Formula  Space group  Method  Result
CuPtRhMn  F-43m  r²SCAN  nearest-neighbour bond length d(Mn–Rh) 2.61 Å; nearest-neighbour bond length d(Pt–Cu) 2.61 Å; nearest-neighbour bond length d(Rh–Cu) 2.61 Å
Sn2Ni  P-1  r²SCAN  nearest-neighbour bond length d(Ni–Sn) 2.55 Å